Q: What does DFT (PBEsol) give for monoclinic IrLi2Na2O4(001) surface (space group No. 12) (18.0 Å thick film)?
A: The magnetic moment per atom is 0.11 μB per atom.

Task: estimate the DFT (r2SCAN) result for hexagonal Fe6Ge2Si (space group No. 189).
Answer: magnetic moment per atom 1.46 μB per atom

Task: estimate the r²SCAN+rVV10 result for MnAsSe2S2 (space group P-1).
Answer: magnetic moment per atom 0.39 μB per atom

Task: estimate the DFT (PBEsol) result for cubic Ba2CaO6Ru (space group No. 225) (remark: not the ground state).
Answer: magnetic moment per atom 0.19 μB per atom

Q: What does DFT (LDA) give for a two-dimensional (2D) nanosheet of trigonal Cr2PdTe6 (space group No. 162) (2 ML)?
A: The magnetic moment per atom is 0.57 μB per atom.

Task: estimate the PBEsol+SOC result for NaCl-type neptunium arsenide(001) surface (11.4 Å thick film).
Answer: magnetic moment per atom 1.66 μB per atom

Task: estimate the WC result for orthorhombic AuNiPdZn (space group No. 47).
Answer: magnetic moment per atom 0.09 μB per atom

Q: What does PBEsol+SOC give for cubic CoGaMnNb(110) surface (space group No. 216) (4.2 Å thick film)?
A: The magnetic moment per atom is 0.41 μB per atom.

Task: estimate the mBEEF result for a two-dimensional (2D) nanosheet of rhombohedral NpO2F2 (neptunyl fluoride) (space group No. 166) (2 ML).
Answer: magnetic moment per atom 0.20 μB per atom

Task: estimate the DFT (r2SCAN) result for tetragonal Fe4Ge2Hf(100) surface (space group No. 136) (10.4 Å thick film).
Answer: magnetic moment per atom 1.46 μB per atom

Q: What does EV93 give for orthorhombic NiPt3(110) surface (space group No. 47) (6.6 Å thick film)?
A: The magnetic moment per atom is 0.54 μB per atom.

Task: estimate the DFT (PBEsol) result for orthorhombic Mn2Si2Sr (space group No. 69).
Answer: magnetic moment per atom 0.75 μB per atom

Task: estimate the DFT (PBEsol) result for AgFeRh4Ga2 (space group P4/mmm).
Answer: magnetic moment per atom 0.56 μB per atom

Task: estimate the HSE12 result for the (100) surface of SrLaNiO4 (space group I4mm) (5.7 Å film).
Answer: magnetic moment per atom 0.14 μB per atom

Task: estimate the DFT (r2SCAN) result for tetragonal B4Fe10GaGe (space group No. 97).
Answer: magnetic moment per atom 1.47 μB per atom

Task: estimate the DFT (PBEsol) result for a (001)-oriented slab of F8Ni2Pt (roughly 8 angstroms thick, using the ordered phase's crystallographic axes) (remark: not the ground state).
Answer: magnetic moment per atom 0.36 μB per atom

Task: estimate the AM05 result for a (0001) film of Fe (about 8 Å thick).
Answer: magnetic moment per atom 0.45 μB per atom

Task: estimate the PBEsol+D4 result for rock-salt neptunium monosulfide(001) surface (13.5 Å thick film).
Answer: magnetic moment per atom 1.94 μB per atom

Task: estimate the AM05 result for triclinic CuNi3O14V4 (space group No. 1).
Answer: magnetic moment per atom 0.32 μB per atom

Task: estimate the MGGAC result for tetragonal CrPt5(101) surface (space group No. 123) (10.6 Å thick film).
Answer: magnetic moment per atom 0.53 μB per atom

Q: What does DFT (r2SCAN) give for tetragonal MnSe4SiTl2(100) surface (space group No. 121) (11.9 Å thick film) (remark: not the ground state)?
A: The magnetic moment per atom is 0.62 μB per atom.

Q: What does PBEsol+SOC give for tetragonal Co5Ta4(100) surface (space group No. 139) (4.0 Å thick film)?
A: The magnetic moment per atom is 0.69 μB per atom.

Q: What does hybrid DFT (HSE06) give for hexagonal AlCCrTi(11-20) surface (space group No. 187) (7.3 Å thick film)?
A: The magnetic moment per atom is 0.59 μB per atom.

Q: What does DFT (r2SCAN) give for the (10-10) surface of CrPdP (space group P-62m) (10.9 Å film)?
A: The magnetic moment per atom is 1.11 μB per atom.

Q: What does DFT (r2SCAN) give for the (110) surface of Ti3In (space group Fm-3m) (6.9 Å film) (remark: doubtful: the cell's symmetry or starting geometry may have kept it from a lower structure)?
A: The magnetic moment per atom is 0.91 μB per atom.

Q: What does DFT (PBEsol) give for the (0001) surface of Fe3Ir (space group R-3m) (5.1 Å film)?
A: The magnetic moment per atom is 2.00 μB per atom.

Task: estimate the DFT (r2SCAN) result for rutile chromium dioxide.
Answer: magnetic moment per atom 0.67 μB per atom
Experimentally, it has a saturation moment per atom of 0.677 μB (extrapolated to 0 K).

Task: estimate the DFT (r2SCAN) result for trigonal Gd2In3Yb (space group No. 164) (remark: 4f moments left out).
Answer: magnetic moment per atom 2.46 μB per atom

Task: estimate the DFT (PBEsol) result for monoclinic Fe2Ni4Pt (space group No. 8).
Answer: magnetic moment per atom 1.17 μB per atom

Q: What does DFT (PBEsol) give for NpPd3 (space group P63/mmc)?
A: The magnetic moment per atom is 0.83 μB per atom.

Q: What does HISS give for the (10-11) surface of Cr2InCl6 (space group P-31m) (12.7 Å film)?
A: The magnetic moment per atom is 0.78 μB per atom.

Task: estimate the hybrid DFT (HSE06) result for tetragonal Al5CoCu2Ni2 (space group No. 99).
Answer: magnetic moment per atom 0.12 μB per atom